1. LiFeAs2O7 (space group C2): r2SCAN+U density ρ 4.19 g/cm^3, E_hull (compound itself excluded from the hull) -17 meV atom⁻¹
2. Sr3IrO6(01-12) surface (space group R-3c, #167): DFT-r2SCAN (remark: may be polar) γ_surf 1.1 J/m2
3. Zr(TeO3)2 (space group P21/c): DFT-HSE06 calculated smallest valence-to-conduction band separation at the same k-point 4.99 eV
4. BaPd7ClF15 (space group R3): DFT-r2SCAN (remark: the magnetic order is undecided) net spin moment 0.1 μB per atom